Computed values

Formula  System  Functional  Remark  Result
CH3CHCH adsorbed at the (011) face of PtSi with Si termination (axis convention b < a < c)  -  r2SCAN+rVV10//rev-vdW-DF2  the same calculation in rev-vdW-DF2 missed its lab check  formation energy referenced to gas-phase CH4 and H2 2.15 eV
interstitial chlorine in amorphous indium gallium zinc oxide (In:Ga:Zn = 3:2:1)  at a site hosting a chloride anion at q = -1, Cl coordinated to Ga (2.33 Å) and In (2.79 Å), E_F = E_C, ½Cl2 reference  DFT-r2SCAN  a learned potential made the glass; not checked against measurements; one site in one model  ΔE_f (charge -1) -1.13 eV